Calculated properties

ωB97X-D3(BJ) predicts that the metathesis reaction WH(O)2Cl + BH3 → WH2(O)2 + BH2Cl in the gas phase has a W-H distance (new bond in the first product) of 1.73 Å, a W-H Mayer bond order (new bond in the first product) of 0.97 and a Hirshfeld charge on the W in the first product of 0.78 e. ωB97X-D3(BJ) gives the gas-phase ligand exchange WOCl4 + GeH4 → WH(O)Cl3 + GeH3Cl a W-H distance (new bond in the first product) of 1.69 Å, a W-H Mayer bond order (new bond in the first product) of 0.91, a Hirshfeld charge on the W in the first product of 0.64 e, a Ge-Cl distance (new bond in the second product) of 2.15 Å, a Ge-Cl Mayer bond order (new bond in the second product) of 1.01 and a Hirshfeld charge on the Ge in the second product of 0.33 e.